Compound; Symmetry; System; Theory; Result; measured
Cs2CaTe2; Ibam; (010) surface; r2SCAN meta-GGA; surface energy per unit area 0.13 J/m^2; -
CaLaFeMoO6; Pc, #7; -; r2SCAN+U; "calculated density 5.82 g cm⁻³; energy relative to competing phases 17 meV per atom"; -
Ba2AuBi; Fm-3m, #225; -; r2SCAN+rVV10; ΔH_f -1.03 eV/atom; -
CrVO4-type indium vanadate; -; -; r2SCAN meta-GGA; "calculated density 4.69 g cm⁻³; energy relative to competing phases -44 meV per atom; E_coh 5.35 eV/atom"; InVO4 (phase not stated): density 4.61 g/cm³ (crystalline phase)
ScV3O9; C2/c, #15; (101)-oriented surface; r2SCAN+U; "H2O adsorption energy at a metal or metalloid cation site -1.25 eV; NH3 adsorption energy at a metal or metalloid cation site -1.38 eV; adsorption energy difference (H2O minus NH3) at a metal or metalloid cation site 0.13 eV"; -
ZrNbO4F; Cc, #9; -; HSEsol; total magnetic moment per atom 0.00 μ_B/atom; -
ilmenite-type zinc metagermanate; R-3, #148; Zn(i) defect; the study of a defect (r2SCAN, against HSE06's band edges); "formation energy of the defect with the Fermi level at mid-gap, under growth conditions that favour it 0.61 eV; midgap interstitial formation energy E_form relative to the elemental phase -0.07 eV"; -
Mg2BiN; R-3m; neutral N vacancy; r2SCAN meta-GGA; change in total cell magnetization due to one vacancy 0.00 Bohr magnetons; -
Mg2In2S5; P-3m1, #164; -; HSE06 hybrid DFT; "calculated minimum direct band gap 2.20 eV; calculated band gap including spin-orbit coupling 2.17 eV; calculated density 3.44 g cm⁻³; energy relative to competing phases 22 meV per atom"; -
SnGe; F-43m; (210) surface; r2SCAN meta-GGA; surface energy per unit area 0.87 J/m^2; -
Hf3Si2; P4/mbm, #127; (211)-oriented surface; DFT (PBEsol); WF 3.94 eV; -
Sc2Au2Sn; P4/mbm, #127; (100)-oriented surface; r2SCAN meta-GGA; WF 4.38 eV; -